Simulation summary

With r2SCAN+SOC, we obtain for MnRhAs in P4/nmm a Mn orbital magnetic moment (spin quantization axis along c) of 0.024 μB, a local orbital moment on Mn for spin quantisation along the a axis of 0.015 μB and a local orbital moment on Rh for spin quantisation along the a axis of 0.018 μB.
With r2SCAN+rVV10, we obtain for Tl(0001) bonded to PbF2(110) an equilibrium interface separation deq of 2.96 Å.
With r2SCAN meta-GGA, we obtain for Ca2La2RhPt2 in C2/m a La quadrupolar coupling magnitude of 20.6 MHz, a highest ν_NQR(La) of 4.42 MHz, an EFG tensor eigenvalue Vzz for Pt of -13.4 ×10²¹ V/m² and a (Vxx − Vyy)/Vzz at the Pt site of 0.32.
With r2SCAN meta-GGA, we obtain for TaNiIrGa in I-4m2 an EFG tensor eigenvalue Vzz for Ta of 1.29 ×10²¹ V/m², a Ta quadrupolar coupling magnitude of 99.1 MHz and a highest ν_NQR(Ta) of 21.2 MHz.
Calculations on FePtTe4 in P2/m with r2SCAN+rVV10 yield an average atomic basin volume of iron from Bader analysis of 12.6 Å³, an average atomic basin volume of platinum from Bader analysis of 20.8 Å³ and an average atomic basin volume of tellurium from Bader analysis of 28.7 Å³.
Calculations on La6PN4 in Cmcm with r2SCAN meta-GGA yield an EFG tensor eigenvalue Vzz for P of -2.24 ×10²¹ V/m² and a (Vxx − Vyy)/Vzz at the P site of 0.05.
With r2SCAN meta-GGA, we obtain for W5Mn in Cmmm a Dsw of 904 meV Å² and an exchange stiffness of 8.2 pJ/m.
Calculations on BaAg2GeSe2S2 in C2 with r2SCAN+rVV10 yield a u_rms(Ge) along a at 298 K of 0.102 Å, a r.m.s. amplitude of vibration of germanium parallel to the b axis at 298 K of 0.101 Å, a u_rms,∥c(Ge, 298 K) of 0.095 Å, a u_rms(Se) along a at 298 K of 0.117 Å, a r.m.s. amplitude of vibration of selenium parallel to the b axis at 298 K of 0.113 Å and a u_rms,∥c(Se, 298 K) of 0.108 Å.